DFT results

When H_i point defect near the interface of a-La₂O₃ on a-SiO₂ (1.8 Å into the amorphous La2O3 from interface 2, bonded to 1 O at charge +1, bonded to 3 La at charge -1) is calculated with HISS (remark: one site in one model; includes a wider rearrangement of the stack; not converged with the cell's size; the same calculation in HSE06 missed its lab check), the transition level above valence band of amorphous La2O3 (+1/-1) is 3.45 eV.